Computed values

Calculations on CaZn7O8 (space group P3m1) with r²SCAN with spin–orbit coupling yield a undoped Seebeck coefficient with scattering by density of states (900 K) of -824 μV/K.